Calculations on Sr4AuGa3 (space group Pmm2) with r²SCAN yield a field gradient Vzz (Au) of -22.9 ×10²¹ V/m², a field gradient's asymmetry (Au) of 0.22, a quadrupole coupling size (Au) of 303 MHz and a highest NQR line (Au) of 153 MHz. Calculations on BCu2Mg2Pt4 (space group I4/mmm, tetragonal) with r²SCAN yield a field gradient Vzz (Cu) of -0.37 ×10²¹ V/m², a quadrupole coupling size (Cu) of 1.95 MHz and a highest NQR line (Cu) of 0.976 MHz.